DFT results

Calculations on a neutral scandium-site vacancy in ordered Sc₀.₂₅In₀.₂₅Al₀.₅N [I4̄, tetragonal] (32-atom cell, from the pure elements) with DFT (LDA) (remark: doubtful: it includes the strain energy of another functional's geometry) yield a formation enthalpy of 9.39 eV.
With r²SCAN+rVV10, we obtain for a neutral hafnium-on-titanium antisite defect in HfTi₂Si₃C₆ [P31m, trigonal] (36-atom cell, from the pure elements) (remark: doubtful: it includes the strain energy of another functional's geometry) a formation enthalpy of 0.35 eV.
With Stillinger-Weber (force field), we obtain for a neutral Si vacancy (site 1 of 3) in open-framework Si (Si24) [Cmcm] (36-atom cell, from the pure elements) a formation enthalpy of 3.29 eV.
With PET-OMat-S (machine-learned potential), we obtain for a neutral lithium-site vacancy in a sheet of Li₂ReCl₆ (36-atom cell, from the pure elements) a formation enthalpy of 3.04 eV.
With SevenNet-l3i5 (machine-learned potential), we obtain for neutral interstitial fluorine in ordered Cd₀.₅Hg₀.₅S₀.₅Se₀.₅ [R3m, rhombohedral] (28-atom cell, from the pure elements) a formation enthalpy of -2.05 eV.
With SevenNet-0+D3(BJ) (machine-learned potential), we obtain for a neutral hafnium self-interstitial in ordered Hf₀.₇₅Zr₀.₂₅O₂ [I4̄2m, tetragonal] (24-atom cell, from the pure elements) a formation enthalpy of 4.21 eV.
Calculations on a neutral gallium self-interstitial in wurtzite GaAs [P6₃mc, hexagonal] (36-atom cell, As-rich) with PET-OMat-S+D3(BJ) (machine-learned potential) yield a formation enthalpy of 2.35 eV.
Calculations on a neutral cobalt-site vacancy (next to 11 Al and 1 Co) in Co₃Al₈ [C2/m, monoclinic] (33-atom cell, Co-rich) with DFT (LDA) yield a formation enthalpy of 2.13 eV.
Calculations on a neutral phosphorus-site vacancy (site 8 of 8) in ordered In₀.₃₇₅Ga₀.₅Al₀.₁₂₅P [Pm, monoclinic] (32-atom cell, from the pure elements) with DFT-r2SCAN yield a formation enthalpy of 3.17 eV.
With DFT (LDA), we obtain for a neutral copper-site vacancy in CuCrS₂ [R3m, rhombohedral] (28-atom cell, from the pure elements) (remark: doubtful: it includes the strain energy of another functional's geometry) a formation enthalpy of 0.24 eV.
With DFT-r2SCAN, we obtain for a neutral platinum-on-nickel antisite defect in PtNiAl₂ [I4/mmm, tetragonal] (32-atom cell, from the pure elements) a formation enthalpy of -0.54 eV.
With DFT (LDA), we obtain for a neutral tungsten-site vacancy (next to 3 S and 3 Se) in ordered WS₀.₅Se₁.₅ [P3m1, trigonal] (24-atom cell, from the pure elements) (remark: doubtful: it includes the strain energy of another functional's geometry) a formation enthalpy of 5.38 eV.